First-principles data

ScTl3Sb2Te6 (C2/m) was studied in r2SCAN+rVV10, where its energy above hull equals 0.0 meV/atom, its cohesive energy equals 3.18 eV/atom, its density equals 7.05 g/cm³ and its formation energy with spin-orbit coupling equals -0.488 eV/atom.

Within r2SCAN meta-GGA, Pd3ZrHf2 (P4/mmm) is found to have a site moments (Zr) of 0.33 μB.